Computed values

HSE12s run on monoclinic ordered SiS0.5Se1.5 (space group Cm) finished: theoretical band gap Eg = 2.91 eV
MACE-MPA-0+D3(BJ) (machine-learned potential) run on orthorhombic Zn2CdCaS4 (space group Amm2) finished: B0 = 58 GPa